DFT results

| compound | system | functional | remark | reaction energy (each species adsorbed separately) [eV] |
|---|---|---|---|---|
| surface reaction RuOF_ads → RuF_ads + O_ads on Ru(0001) with 5.9 × 10¹⁴ cm⁻² of preadsorbed N | 1.02 nm² cell | r2SCAN+rVV10//rev-vdW-DF2 | this method puts whole depositions too far uphill | -0.36 |